trigonal TiW3S6Te2 in P3m1 | PET-OMat-S (machine-learned potential) (remark: doubtful: it includes the strain energy of another functional's geometry) | heat of formation -0.66 eV atom⁻¹
monoclinic Tl3In2Cl2Br3 in Cm, (001) plane strained biaxially by -1.2% | r²SCAN+SOC | theoretical minimum direct energy gap 1.972 eV